How well do first-principles methods describe ThRh (Cmcm)?

Band gap
- measured: 0 eV (B_f, a metal, no gap)
- calculated, LDA (VWN): 0.00 eV
- calculated, LAK: 0.00 eV
- calculated, r2SCAN+rVV10: 0.00 eV
- calculated, DFT (r2SCAN): 0.00 eV
- calculated, DFT-PBEsol: 0.00 eV
- calculated, AM05: 0.00 eV
- calculated, DFT-PBE: 0.00 eV

Superconducting temperature
- measured: 0.36 K (B_f)
- calculated, PBEsol+SOC: 0 K
- calculated, DFT (r2SCAN): 0 K

Formation energy
- measured: -232.6 kJ/mol, or -1.205 eV/atom (formation enthalpy, orthorhombic, 298 K)
- calculated, DFT-PBEsol: -0.899 eV/atom
- calculated, r2SCAN+rVV10: -0.973 eV/atom
- calculated, LAK: -1.029 eV/atom
- calculated, DFT (r2SCAN): -0.998 eV/atom
- calculated, MACE-MPA-0 (machine-learned potential): -0.967 eV/atom
- calculated, AM05: -0.875 eV/atom
- calculated, DFT-PBE: -0.938 eV/atom